Calculated properties

With a mean-field microkinetic model on rev-vdW-DF2 (worse than guessing on published processes), we obtain for the Pt(CH3)2(CO)2/Si2H6 thermal ALD process for PtSi on Si-terminated PtSi(011) (b < a < c) (doses: 10 Pa for 2 s then 100 Pa for 10 s, with 5 s purges) (remark: this model missed its lab check; growth from the precursor alone may be false; the model has no sink for the precursor's carbon, so any that stays limits growth; saturation is unsure, as dense layers rebuild the surface; no growth of PtSi, with solid SiC favoured; that may be false, as this functional puts deposition too far uphill) a net Pt growth per cycle (100 °C) of 0.00 atoms/nm² and a net Si growth per cycle (100 °C) of 0.00 atoms/nm².